According to r²SCAN, Ba3ScRhBi4 (P21/m) has a density of 7.20 g/cm^3, an E_hull (compound itself excluded from the hull) of 172 meV atom⁻¹ and a cohesive energy (E_coh) of 3.58 eV per atom. According to r²SCAN, a (0001)-oriented CsHgTeO3 surface (R-3m, No. 166) has a valence band maximum below the vacuum level of 4.48 eV.